Neutral V_S in rock-salt CaS (Fm-3m, #225) (32 atoms/cell) was studied in RPBE, where its computed largest energy gap near the Fermi level equals 2.125 eV and its computed energy separation between the highest filled and lowest empty states equals 0.312 eV. Experimentally, undoped CaS (Fm-3m) has a band gap of 4.4 eV.
Within PBE0@PBE, neutral Si_C (site 3 of 4) in ordered Sn0.25Si0.75C (P3m1, #156) ((0001) biaxial strain ε = -1.5% (indexed on the ordered crystal's axes), 32 atoms per cell) is found to have a computed largest energy gap near the Fermi level of 1.718 eV and a computed energy separation between the highest filled and lowest empty states of 1.718 eV.
Within PBEsol, MgSiO3 (C2/m) is found to have a computed largest energy gap near the Fermi level of 4.603 eV and a computed energy separation between the highest filled and lowest empty states of 4.603 eV. In the lab, MgSiO3 (enstatite, Pbca) shows a band gap of 8.8 eV (300 K, normal-incidence specular reflectance).
Within PBEsol, neutral Sc_In in In1 N3 Sc2 (Immm, #71) (30 atoms/cell) is found to have a computed largest energy gap near the Fermi level of 0.957 eV and a computed energy separation between the highest filled and lowest empty states of 0.957 eV.